With r²SCAN+D3(BJ), we obtain for a neutral missing arsenic atom (next to 3 Al and 1 In) in Al3In4P4As3 (#1) (28-atom cell, from the pure elements) (remark: doubtful: it includes the strain energy of another functional's geometry) a ΔE_f of 4.29 eV.